DFT results

With DFT (PBEsol), we obtain for rock salt TaC(110) (7.9 Å film) an electron work function of 4.1 eV. As measured, TaC (Fm-3m) has a work function of 3.8 eV. With DFT (PBEsol), we obtain for substitutional Cl on the S site (Cl_{S}) in a sheet of TaS2 (1 in 24) an electron work function of 5.3 eV. Calculations on monoclinic Ti2SiGe(010) [No. 12] (5.4 Å film) with DFT (PBEsol) yield an electron work function of 4.1 eV. Calculations on the (11-20) surface of Bh CoPt [P-6m2] (9.4 Å film) with DFT (PBEsol) yield an electron work function of 4.9 eV.